Calculated properties

Calculations on Rh(acac)(cod) adsorbed on Rh(211) precovered with 11.2 B per nm² (1.78 nm² cell, acac: acetylacetonate, cod: 1,5-cyclooctadiene) with RPBE//rev-vdW-DF2 (remark: the same calculation in rev-vdW-DF2 missed its lab check on clean surfaces; the surface itself rearranges; the clean surface was searched harder than the layer; it binds differently on the clean surface) yield a change in adsorption energy relative to the clean surface (positive = weaker binding) of 0.28 eV.

With r2SCAN+rVV10//rev-vdW-DF2, we obtain for Mo(N(CH3)2)4 adsorbed on Mo(110) precovered with 5.7 CH3 per nm² (supercell area of 1.75 nm²) (remark: the same calculation in rev-vdW-DF2 missed its lab check on clean surfaces; an adsorbed state may be short-lived) a change in adsorption energy relative to the clean surface (positive = weaker binding) of 3.60 eV.

With RPBE//rev-vdW-DF2, we obtain for Al(CH3)3 adsorbed on Ru(0001) precovered with 5.9 Cl per nm² (1.02 nm² cell) (remark: the same calculation in rev-vdW-DF2 missed its lab check on clean surfaces; an adsorbed state may be short-lived) a change in adsorption energy relative to the clean surface (positive = weaker binding) of 0.89 eV.

With r2SCAN+rVV10//rev-vdW-DF2, we obtain for SiH<sub>3</sub>SiHSiH<sub>3</sub> on Co/Si-terminated CoSi(100) with preadsorbed acac (2.6 nm⁻²) (1.56 nm² cell, acac: acetylacetonate) (remark: the same calculation in rev-vdW-DF2 missed its lab check on clean surfaces; the slab's lower magnetic state isn't used; the clean surface's cell may differ in width) a change in adsorption energy relative to the clean surface (positive = weaker binding) of 2.41 eV.